First-principles data

Task: estimate the r2SCAN+rVV10 result for the etch step (*Si)2(*SiCl)Si• + CH3Cl(g) → (*Si)2(*SiCl)SiCl + CH3(g) (the dangling bond taking Cl from CH3Cl) on Si(100)-(2×1) passivated with one Cl per dimer atom (two per dimer) (1.18 nm² surface cell).
Answer: length of the new Si-Cl bond in the product 2.06 Å

Task: estimate the r2SCAN+rVV10 result for the etch step (*O)3SiH + HCl(g) → (*O)2SiHCl + *OH (HCl breaking the Si-O back bond) on α-cristobalite SiO2(101) with 4.9 Si-H per nm² (1.63 nm² surface cell).
Answer: length of the new Si-Cl bond in the product 2.06 Å and length of the new O-H bond in the product 0.96 Å